Calculated properties

Task: estimate the hybrid DFT (HSE06) result for In2Al2PSbAs2 in Cmm2.
Answer: calculated bandgap 1.09 eV